Calculated properties

When the (110) surface of CrIrAl2 (Fm-3m) (6.4 Å film) is calculated with DFT-PBEsol, the surface energy is 2.01 J/m2.
We ran DFT-r2SCAN on the NbTa2CN2(11-20) surface (P3m1, no. 156) (5.9 Å film) and found that its surface energy is 3.06 J/m2.
When the Mo3W4(11-20) surface (R3m, no. 160) (11.1 Å film) is calculated with EAM (force field), the surface energy is 2.40 J/m2.
When the YGe3(100) surface (Cmcm, no. 63) (4.0 Å film) is calculated with DFT-PBEsol, the surface energy is 1.09 J/m2.
We ran MACE-MPA-0 (machine-learned potential) on the Gd2S3-type Sc2O3(100) surface (8.4 Å film) and found that its surface energy is 0.68 J/m2.
When the ZnAu2At4(101) surface (I-42m, no. 121) (17.1 Å film) is calculated with DFT-PBEsol, the surface energy is 0.09 J/m2.
We ran DFT-HSE06 on the (10-11) surface of ThCd2 (P6/mmm) (10.6 Å film) (remark: doubtful: it includes the strain energy of another functional's geometry) and found that its surface energy is 0.94 J/m2.
When the Co2SrSb2(101) surface (I4/mmm, no. 139) (4.0 Å film) is calculated with HISS (remark: doubtful: it includes the strain energy of another functional's geometry), the surface energy is 0.47 J/m2.
We ran r2SCAN+SOC on the Al2IrTi(100) surface (I-4m2, no. 119) (7.8 Å film) (remark: doubtful: it includes the strain energy of another functional's geometry) and found that its surface energy is 1.92 J/m2.
We ran DFT-HSE06 on the ZnCaBaAs2(110) surface (Cmc21, no. 36) (16.7 Å film) (remark: doubtful: it includes the strain energy of another functional's geometry) and found that its surface energy is 0.87 J/m2.
When the Cu2Nb(100) surface (I4/mmm, no. 139) (4.1 Å film) is calculated with DFT-r2SCAN, the surface energy is 2.22 J/m2.
When the GaAuCa2(010) surface (Amm2, no. 38) (8.2 Å film) is calculated with DFT-r2SCAN, the surface energy is 0.77 J/m2.